DFT results

compound & system & functional & remark & result \\
\hline
single chlorine solute atom on a substitutional site 4.6 Å below the (110) surface of tantalum & Cl does not stay on-site when relaxed & RPBE on rescaled rev-vdW-DF2 geometries & the same calculation in rev-vdW-DF2 missed its lab check on pure metals & substitutional formation energy E$_{f}$ (μ_Cl from gaseous HCl minus 1/2 H$_{2}$, μ_Ta from bulk solid Ta) 2.87 eV \\
dissociation step *CH$_{2}$C(C)CO → *CH$_{2}$CC + *CO on the (10$\bar{1}$5) facet of Ru & - & optB88-vdW//rev-vdW-DF2 & the same calculation in rev-vdW-DF2 missed its lab check & transition-state energy relative to the adsorbed reactant 0.09 eV \\
amorphous indium-zinc oxide (1:3 In:Zn) & O atom (bonded to 4 Zn; 3.20 Å from the defect) at an O vacancy (charge 0; the missing O was bonded to 1 In and 3 Zn; nearest metals Zn at 1.6 Å, Zn at 1.8 Å, In at 1.9 Å, Zn at 3.1 Å and Zn at 3.2 Å) & LAK on r2SCAN geometries & such values missed their lab check; a learned potential made the glass; it may ionize in a larger cell & ¹⁷O C_Q -3.93 MHz \\
surface reaction CO(a) → C(a) + O(a) on the Co(0001) facet & - & r2SCAN+rVV10//rev-vdW-DF2 & the same calculation in rev-vdW-DF2 missed its lab check & transition-state energy relative to the adsorbed reactant 2.39 eV; transition-state energy referenced to the vapour-phase reactant 0.70 eV \\
the reaction Rh(EtCp)(cod)(g) + 9/4 CH3OH(g) → Rh(s) + 15/2 C2H4(g) + 9/4 CO(g) & cod: 1,5-cyclooctadiene & r2SCAN+rVV10//rev-vdW-DF2 & this method missed its lab check, putting depositions too far uphill & reaction energy from total electronic energies 6.80 eV; Gibbs free energy of reaction at 200 °C and 1 bar partial pressure of each gas 0.81 eV; Gibbs free energy of reaction at 300 °C and 1 bar partial pressure of each gas -0.29 eV; Gibbs free energy of reaction at 400 °C and 1 bar partial pressure of each gas -1.39 eV \\
the 180° domain wall on (010) in polar orthorhombic (Pca21) ZrO2 & with the tetragonal pattern kept and the polar layers in register, strained across the polar axis by -1.5% along a and 0% along b & HSE06 on r2SCAN+rVV10 geometries & not checked against measurements & calculated band gap (of a single domain, on the supercell's k-mesh) 5.55 eV; calculated band gap (with the walls, on the supercell's k-mesh) 5.54 eV; upward shift of the valence band top from its single-domain position 0.05 eV; conduction band edge relative to a single domain's 0.03 eV \\
gas-phase reaction AlEt2 → AlEt + Et & - & ωB97M-V//PBE0-D3(BJ) & not checked against measurements & bond-breaking enthalpy at 298 K 155.1 kJ/mol; Gibbs energy change on reaction at 298 K and 1 bar 103 kJ/mol; Gibbs energy change on reaction at 500 K and 1 bar 66 kJ/mol; Gibbs energy change on reaction at 700 K and 1 bar 29 kJ/mol \\
aqueous cleavage of the Si-O bond of Si(OH)2(O⁻)-OSiH3 (a cluster model of SiO2 in an alkali) by water (helped by H3PO4) & microsolvated by 3 extra waters, 1 mol/L etchant, associative route, not the most favorable path found & PBE0-D3(BJ)/SMD//B3LYP-D4 & this method missed its lab check & Gibbs energy of activation at 25 °C taken as the largest increase from the reactants or any preceding minimum 68.5 kJ/mol \\
bare Cu$_{2}$O(111) facet & reaction SiMe3(NMe2) → SiMe3* + NMe2* (dissociative adsorption), surface cell area 1.24 nm² & RPBE//r2SCAN+rVV10 & not checked against measurements; the reference surface relaxed to a lower form & pre-reaction adsorption energy, negative when bound -0.01 eV; energy change on going from the separated reactants to the product 0.55 eV; reaction energy at the most stable site found, from separated reactants to product 0.06 eV \\
non-crystalline In–Ga–Zn oxide with [In]:[Ga]:[Zn] = 4:2:3 & H atom (of a hydroxyl; nearest O at 1.026 and 1.51 Å; its O has Zn at 2.00 Å (which has 4 O), In at 2.13 Å (6 O), In at 2.22 Å (6 O)) at interstitial H (charge +1; as a hydroxyl; nearest metals Zn at 2.2 Å, Zn at 2.6 Å, In at 2.6 Å, In at 2.7 Å and In at 2.8 Å) & LAK on r2SCAN geometries & such values missed their lab check, which had only other elements; a learned potential made the glass & ²H quadrupole coupling C_Q (eQV_zz/h) 0.130 MHz; electric-field-gradient (EFG) asymmetry η 0.11 \\
amorphous In-Zn oxide (In:Zn = 5:1) & O atom (bonded to 4 In; 2.69 Å from the defect) at interstitial H (charge -1; as H on metal; nearest metals In at 1.9 Å, In at 2.0 Å, In at 2.2 Å, In at 3.2 Å and Zn at 3.3 Å) & r²SCAN & not checked against measurements; a learned potential made the glass; usually not the lowest form at this charge; without the cell's charged background, about 0.2 eV higher per unit of positive charge; with the core hole its sign may differ & initial-state chemical shift of the O 1s binding energy from its mean in the defect-free film 0.22 eV; O 1s binding energy shift in the initial-state approximation, relative to the same atom without the defect -0.22 eV \\
Hf$_{0.5}$Zr$_{0.5}$O$_{2}$:Al,F (antipolar Pbca, Al = 12.5% of cations, F = 6.25% of anions) & fully relaxed Hf$_{14}$Zr$_{14}$Al$_{4}$O$_{60}$F$_{4}$ supercell, one special quasi-random structure & r²SCAN & not checked against measurements & calculated band gap (counting any defect levels) 4.33 eV \\